Simulation summary

Q: What does ωB97M-V/SMD//B3LYP-D4 with no outer waters give for aqueous [Ru(NH3)2(OH)(H2O)3]⁺ (octahedral, singlet)?
A: The ruthenium–ammonia Wiberg bond order is 0.42, the WBI of the Ru–O(hydroxide) bond is 0.45, the smallest Wiberg bond order among the Ru–OH2 bonds is 0.22 and the maximum Ru–OH₂ Wiberg bond index is 0.23.